* a Ge dangling bond (backed by three O) with added F near the interface of GeO2 on Ge(111), 5.9 Å into the amorphous GeO2 from interface 2: DFT (r2SCAN) (remark: one site in one model; the site was built around H, so may be tight; a lower structure may be missing; not checked against measurements) EB for F relative to F_i 5.9 Å into a-GeO2 (EF at Ge CBM, EB > 0 bound) 1.96 eV